First-principles data

formula & system & method & remark & result \\
\hline
amorphous SiO2 with 4.1 OH per nm² & reaction O-H* + Y(MeCp)3 → O-Y(MeCp)2* + MeCpH (Y(MeCp)3 = tris(methylcyclopentadienyl)yttrium), 1.45 nm² cell & HSE06-D3(BJ)//r2SCAN+rVV10 & r2SCAN+rVV10 missed its lab check on barriers; one patch of a glass that a learned potential made; the slab has a lower form & activation energy from the adsorbed state 0.57 eV; apparent activation energy relative to the separated reactants -0.86 eV \\
bare W$_2$N(001) isostructural with tetragonal β-Mo$_2$N & reaction HfCl4 → HfCl3* + Cl*, slab cell with a surface area of 1.46 nm² & RPBE//r2SCAN+rVV10 & r2SCAN+rVV10 missed its lab check on barriers; its electronic state is in doubt; the slab has a lower form & activation energy from the adsorbed state 0.79 eV; apparent activation energy relative to the separated reactants -1.26 eV \\
W(110) + (2×1)-O(3-fold hollow) at θ = 1/2 & reaction MoCl5 → MoCl4* + Cl* at a full inhibitor layer of butanethiol (bound by BuSH → C4H9S* + ½ H2; 5.3 per nm²), slab cell with a surface area of 1.70 nm² & rev-vdW-DF2//r2SCAN+rVV10 & not checked against measurements; a higher saddle may lie on the way; an inhibitor lifts off the surface, over an unknown barrier; an unconfirmed saddle; includes a rearrangement of the surface; the adsorbed precursor is ionized, so this holds only at about one per cell; the inhibitors move aside, over an unknown barrier & activation energy from the adsorbed state 2.29 eV \\
bare TiN(100) & reaction ZrCp(NMe2)3 → C11H22N3Zr* + H* (by C-H scission, with the H going to the surface's N; ZrCp(NMe2)3 = (cyclopentadienyl)tris(dimethylamido)zirconium), 1.16 nm² cell & rev-vdW-DF2//r2SCAN+rVV10 & r2SCAN+rVV10 missed its lab check on barriers; crowded by its periodic images & activation energy from the adsorbed state 1.25 eV; apparent activation energy relative to the separated reactants -0.69 eV \\
amorphous HfO2 with 6.7 OH per nm² & reaction SiMe2(nOct)(NMe2) → SiMe2(nOct)* + NMe2* (SiMe2(nOct)(NMe2) = (dimethylamino)dimethyl(octyl)silane), 2.39 nm² cell & HSE06-D3(BJ)//r2SCAN+rVV10 & r2SCAN+rVV10 missed its lab check on barriers; includes a rearrangement of the surface; one patch of a glass that a learned potential made & activation energy from the adsorbed state 1.57 eV \\
NH$_2$/NH-terminated amorphous Si$_3$N$_4$ (4.3 NH$_2$/nm², 4.3 NH/nm²) & reaction N-H* + Cu(hfac)2 → N-Cu(hfac)* + Hhfac (Cu(hfac)2 = bis(hexafluoroacetylacetonato)copper), slab cell with a surface area of 2.33 nm² & r2SCAN+rVV10 & this method missed its lab check on barriers; a lower, reacted state exists; an unconfirmed saddle; its edge-sharing tetrahedra may be unusually reactive; one patch of a glass that a learned potential made; the saddle may be that of another motion; the slab has a lower form & activation energy from the adsorbed state 1.40 eV \\
Si(100)-(2×1), with one NH2 and one H on each dimer, and every NH2 on the same side of the row & reaction MoCl5 → MoCl5* (in which the surface's Si-Si bond parts), 1.18 nm² cell & optB88-vdW//r2SCAN+rVV10 & r2SCAN+rVV10 missed its lab check on barriers; includes a rearrangement of the surface; the adsorbed molecule has a nearly broken bond & activation energy from the adsorbed state 1.46 eV \\
clean Cu(111) surface & reaction C2H5S2* → C2H4S + SH* at a full inhibitor layer of 1,2-ethanedithiol (bound by ethanedithiol → C2H5S2* + ½ H2; 6.1 per nm²), slab cell with a surface area of 1.48 nm² & optB88-vdW//r2SCAN+rVV10 & r2SCAN+rVV10 missed its lab check on layers' densities and losses; its electronic state is in doubt & activation barrier 1.85 eV \\
amorphous MoO$_3$ with 4.1 × 10¹⁴ OH/cm² (model of Mo native oxide) & reaction O-H* + Ru(EtCp)(dmpd) → O-Ru(EtCp)* + Hdmpd (Ru(EtCp)(dmpd) = (2,4-dimethylpentadienyl)(ethylcyclopentadienyl)ruthenium), slab cell with a surface area of 1.46 nm² & HSE06-D3(BJ)//r2SCAN+rVV10 & r2SCAN+rVV10 missed its lab check on barriers; an electron probably moves on adsorption; from a constrained structure, not a true saddle; its electronic state is in doubt; one patch of a glass that a learned potential made; the adsorbed molecule is an ion & activation energy from the adsorbed state 1.94 eV \\
clean Ru(0001) surface & reaction C7H18NSi* + H2 → SiMe3(NEt2) + H* at a full inhibitor layer of (diethylamino)trimethylsilane (bound by SiMe3(NEt2) → SiC7H18N* + ½ H2; 1.9 per nm²), slab cell with a surface area of 1.57 nm² & rev-vdW-DF2//r2SCAN+rVV10 & r2SCAN+rVV10 missed its lab check on layers' densities and losses; includes a rearrangement of the surface; the adsorbed molecule has a nearly broken bond; the saddle covers only part of the step & activation energy from the adsorbed state 0.06 eV \\
amorphous Al$_2$O$_3$ with 7.2 OH per nm², carrying the product of O-H* + MoOF$_4$ → O-MoOF$_3$* + HF & reaction MoOF3* + H2 → MoHF3(OH)*, slab cell with a surface area of 1.11 nm² & rev-vdW-DF2//r2SCAN+rVV10 & not checked against measurements; a lower path may exist; one patch of a glass that a learned potential made; the slab has a lower form & activation energy from the adsorbed state 2.11 eV; apparent activation energy relative to the separated reactants 2.03 eV \\
bare cubic TaN(100), distorted & reaction Ru(EtCp)2 → Ru(EtCp)* + EtCp* (Ru(EtCp)2 = bis(ethylcyclopentadienyl)ruthenium), 1.54 nm² cell & rev-vdW-DF2//r2SCAN+rVV10 & r2SCAN+rVV10 missed its lab check on barriers; a higher saddle may lie on the way; a structure isn't fully relaxed; its electronic state is in doubt; the ideal slab's distortion is peculiar to this cell; the saddle may be that of another motion & activation energy from the adsorbed state 0.94 eV; apparent activation energy relative to the separated reactants 0.04 eV \\